Calculated properties

RhSi in P2$_{1}$3, #198, V_RhV_Si / DFT-PBEsol (remark: the same calculation in r2SCAN missed its lab check on diffusion in compounds) / effective formation energy (stoichiometric crystal at 300 °C): 2.45 eV
N_O substitution in the W(110)/amorphous Al$_{2}$O$_{3}$/W(110) sandwich containing 6.2 extra O per nm², 8.8 Å from the electrode's outer plane at interface 1, in the amorphous Al2O3, at a site bonded to 3 Al, 8.8×10¹³ per cm² / DFT-r2SCAN (remark: one site in one model; includes another atom's leaving its site; unstable Bader basins) / number of Bader electrons that the electrode gains from the defect: -0.44 / Bader charge of the N atom: -2.45 e
anatase (TiO$_{2}$), $\mathrm{V_{Ti}}$–$\mathrm{V_{O}}$ pair, charge -1, spin 1/2, about Cs symmetry, nucleus: Ti with 6 O at 1.80 to 2.18 Å, 1.98 Å from the atom with the most spin, mean of 2 alike / DFT-HSE06 (remark: this charge is never the stable one) / isotropic ⁴⁷Ti hyperfine coupling a: 4.49 MHz / axial ⁴⁷Ti hyperfine coupling b (A∥ = a + 2b): -0.16 MHz / quadrupole coupling eQVzz/h of ⁴⁷Ti: -15.2 MHz / field-gradient asymmetry η: 0.86 / net spin on the atom (in its Voronoi cell): -0.026 electrons / net s spin on the atom (in its PAW sphere): -0.002 electrons
MoO$_{2}$Br$_{2}$ + HI → MoO(OH)Br$_{2}$I addition transition state in the gas phase, singlet path / ωB97X-D3(BJ) / H-I distance (breaking bond): 1.91 Å / H-I Mayer bond order (breaking bond): 0.49 / Mo-I distance (forming bond): 3.16 Å / Mo-I Mayer bond order (forming bond): 0.52 / H-O distance (forming bond): 1.21 Å / H-O Mayer bond order (forming bond): 0.43
gaseous In(allyl)Me, name: (allyl)(methyl)indium / r2SCAN-D4//ωB97X-D3(BJ) (remark: not checked against measurements; a structure keeps a stray imaginary mode) / adiabatic electron affinity: 1.59 eV / anion vertical detachment energy: 1.96 eV
the gas-phase dissociative ionization e⁻ + GeH4 → GeH3⁺ + H + 2 e⁻ / ωB97M-V//ωB97X-D3(BJ) (remark: not checked against measurements) / thermochemical threshold energy at 0 K: 11.45 eV
diamond cubic Si in Fd-3m, Cd on Si's site, charge +1, spin 3/2, about Td symmetry, nucleus: Si with 4 Si at 2.35 Å, 7.72 Å from the atom with the most spin, mean of 12 alike / DFT-HSE06 / net spin on the atom (in its Voronoi cell): 0.016 electrons / net s spin on the atom (in its PAW sphere): 0.001 electrons / net p spin on the atom (in its PAW sphere): 0.007 electrons / net d spin on the atom (in its PAW sphere): 0.001 electrons
aqueous cleavage of the Ge-S bond of Ge(OH)3-SGeH3 (a cluster model of sulfur-passivated germanium) by H3PO4, 3 further explicit waters, etchant at 1 mol/L, associative path / B3LYP-D4/C-PCM (remark: this method missed its lab check) / Gibbs energy rise at 25 °C (between the two points that set ωB97M-V's barrier): 89.3 kJ/mol